Simulation summary

Task: estimate the r²SCAN+U result for FeO<sub>2</sub>Pt [R-3m].
Answer: states at the Fermi level 0.11 per eV per atom

Q: What does HSE06 hybrid DFT give for Ag<sub>2</sub>O<sub>3</sub>Te [P2<sub>1</sub>/c]?
A: The calculated band gap is 3.12 eV.

Q: What does HSE06 hybrid DFT give for LaMoO<sub>4</sub> [Cmcm]?
A: The sizes of the largest moments within atomic spheres (Mo) is 0.44 μB.

Q: What does HSE06 hybrid DFT give for Cr<sub>2</sub>Na<sub>3</sub>PaSe<sub>6</sub> [C2/m]?
A: The calculated band gap is 0.61 eV.

Task: estimate the r2SCAN meta-GGA result for BiMg<sub>14</sub>Zn [P-6m2].
Answer: interband ε2 (3 eV) 4.3 and interband ε2 (5 eV) 0.92

Q: What does r2SCAN meta-GGA give for Cr<sub>5</sub>SiV<sub>6</sub> [Immm]?
A: The electrons per atom (filled shells, V 3d) is 3.9, the band centre from the Fermi level (filled shells, V 3d) is -1.69 eV, the electrons per atom (filled shells, Cr 3d) is 5.2, the band centre from the Fermi level (filled shells, Cr 3d) is -1.66 eV, the electrons per atom (filled shells, Si 3p) is 3.2 and the band centre from the Fermi level (filled shells, Si 3p) is -3.79 eV.

Q: What does r2SCAN meta-GGA give for CuIn<sub>3</sub>Mg<sub>6</sub> [P2<sub>1</sub>/m]?
A: The resistivity times mean free path along worst axis is 19.3 ×10⁻¹⁶ Ω m².

Task: estimate the r²SCAN+U result for Na2SrV3O9 [P21/c].
Answer: electrons per atom (filled shells, V 3d) 3.0, band centre from the valence band top (filled shells, V 3d) -4.29 eV, electrons per atom (filled shells, O 2p) 4.9 and band centre from the valence band top (filled shells, O 2p) -3.50 eV

Q: What does r²SCAN+rVV10 give for Rb3Pm2AcTe6 [C2/m] (remark: 4f levels left out)?
A: The energy above hull is 6 meV/atom and the density is 5.34 g/cm³.

Task: estimate the r2SCAN meta-GGA result for HfRhTiZr [Imm2].
Answer: states at the Fermi level 0.77 per eV per atom

Q: What does HSE06 hybrid DFT give for CaYIr [F-43m]?
A: The calculated band gap is 0.00 eV.

Q: What does r²SCAN+rVV10 give for FrSe<sub>2</sub>U [P6<sub>3</sub>/mmc]?
A: The magnetisation is 0.25 T and the spin polarisation at Fermi level is 100 %.